First-principles data

formula; space group; functional; result
CuRuO3F; P-1; r²SCAN; "average spin moment per Cu atom including induced moments 0.83 μB; average spin moment per Ru atom including induced moments 2.43 μB"
Hf6CrSb2; P-62m; r²SCAN; average spin moment per Cr atom including induced moments 2.54 μB
Y5CoTe4; #87; r²SCAN; average spin moment per Co atom including induced moments 0.69 μB
WFeCo2; #123; r²SCAN; average spin moment per Fe atom including induced moments 1.95 μB